{"compound": "the reaction OH* → H* + O* on Al/Cu-terminated η2-CuAl(001) (axes b < c < a)", "method": "rev-vdW-DF2", "breaking O-H bond distance at the TS [Å]": 1.45, "magnitude of the imaginary frequency at the transition state in the rigid-slab approximation [1/cm]": 1312, "net charge on the adsorbate at the saddle point (Bader partitioning) [e]": -1.50, "ΔZPE‡ (forward) [eV]": -0.19}